Simulation summary

r²SCAN run on tetragonal LaNi2Bi2 (P4/nmm, No. 129) finished: net magnetization = 0.00 μ_B/atom
r²SCAN run on rhombohedral LuUC2 (R-3m, No. 166) finished: net magnetization = 0.00 μ_B/atom
r²SCAN+rVV10 run on AlBr3 (P21/c) finished: net magnetization = 0.00 μ_B/atom
r²SCAN run on BaPdIn (P213) finished: net magnetization = 0.00 μ_B/atom
HSE06+D3 run on tetragonal silver tetrathiophosphate (I-42m, No. 121) finished: net magnetization = 0.00 μ_B/atom
r²SCAN run on monoclinic Ca2GaGeN (P21/m, No. 11) finished: net magnetization = 0.00 μ_B/atom
r²SCAN run on orthorhombic PdAu2O4 (Cmmm, No. 65) finished: net magnetization = 0.00 μ_B/atom
rev-vdW-DF2 run on tetragonal BaPo2 (P42/mnm, No. 136) finished: net magnetization = 0.00 μ_B/atom
r²SCAN run on KAg2TaS4 (I-42m) finished: net magnetization = 0.00 μ_B/atom
r²SCAN run on B2 RuGa finished: net magnetization = 0.00 μ_B/atom
r²SCAN run on tetragonal LiAgAu2 (P4/mmm, No. 123) finished: net magnetization = 0.00 μ_B/atom
r²SCAN run on trigonal BaZrTeO6 (P312, No. 149) finished: net magnetization = 0.00 μ_B/atom
r²SCAN+U run on rhombohedral Zn2CoMoO6 (R3, No. 146) finished: net magnetization = 0.00 μ_B/atom
r²SCAN+rVV10 run on tetragonal HfTaC2 (P4/nmm, No. 129) finished: net magnetization = 0.00 μ_B/atom
r²SCAN run on hexagonal KCd(CO3)F (P-6m2, No. 187) finished: net magnetization = 0.00 μ_B/atom
r²SCAN+rVV10 run on tetragonal CaCu2P2 (I4/mmm, No. 139) finished: net magnetization = 0.00 μ_B/atom
r²SCAN run on cubic Li2MgIn (F-43m, No. 216) finished: net magnetization = 0.00 μ_B/atom
r²SCAN run on cubic WH2 (Fm-3m, No. 225) finished: net magnetization = 0.00 μ_B/atom
HSE06+D3 run on orthorhombic Na2ZnS2 (Ibam, No. 72) finished: net magnetization = 0.00 μ_B/atom
r²SCAN+D4 run on 3R-WS2 (R3m) finished: net magnetization = 0.00 μ_B/atom
r²SCAN run on monoclinic Zn2GaTe3I (Cm, No. 8) finished: net magnetization = 0.00 μ_B/atom
PBEsol run on LiCu2TaO4 (C2/c) finished: net magnetization = 0.00 μ_B/atom
r²SCAN run on trigonal NaBa2TcH6 (P-3m1, No. 164) finished: net magnetization = 0.00 μ_B/atom
r²SCAN+rVV10 run on hexagonal Y2Tl (P63/mmc, No. 194) finished: net magnetization = 0.32 μ_B/atom